First-principles data

At the r2SCAN+rVV10 with dielectric-dependent hybrid r2SCAN band edges level, the cubic zinc selenide (110)/cubic germanium(110) heterojunction (remark: this method missed its lab check) shows a band offset CBM(ZnSe) − CBM(Ge) of 0.40 eV. In experiments on the interface of Ge with ZnSe, the conduction band offset is 0.51 eV (in size, average value, amorphous and crystalline Ge, photoemission).